Simulation summary

Task: estimate the DFT (r2SCAN) result for a neutral missing antimony atom (VSb) (8-fold site) in Zr<sub>3</sub>Pt<sub>4</sub>Sb<sub>4</sub> in I-42m (33-site supercell) (remark: doubtful: the moment doesn't fit the electron count, so bands are partly filled on this k-mesh).
Answer: total spin magnetic moment of the cell 0.629 μ_B and maximum spin magnetic moment on a single atom 0.067 μ_B

Q: What does r²SCAN+rVV10 give for lutetium incorporated on the zirconium sublattice (LuZr) in AgFeZr<sub>2</sub>F<sub>11</sub> in C2/m (1-in-4 replacement)?
A: The total spin magnetic moment of the cell is 9 μ_B and the maximum spin magnetic moment on a single atom is 3.952 μ_B.